Simulation summary

α-cristobalite SiO2(101) with 4.9 single silanols per nm², after replacing 1.2 OH per nm² by Cl, 1.63 nm² cell
functional: r2SCAN+rVV10
remark: from a provisional projection
mean Cl-Si ICOHP (added Cl bonded to 1 Si): -8.08 eV
mean Cl-Si bond order ICOBI (added Cl bonded to 1 Si): 0.89

Si0.5Ge0.5(100)-(2×1), with one H on each dimer atom, after replacing 1.6 H per nm² by Cl, 1.23 nm² cell
functional: r2SCAN+rVV10
remark: from a provisional projection; one random arrangement of the alloy
mean Cl-Si ICOHP (added Cl bonded to 1 Si): -6.98 eV
mean Cl-Si bond order ICOBI (added Cl bonded to 1 Si): 0.88